r2SCAN+rVV10 with HSE06 band edges run on 2H-molybdenum diselenide, arsenic substituting for selenium (remark: this method missed its lab check) finished: highest stable defect charge state = 0.00 e, lowest thermodynamically stable charge state = -1 e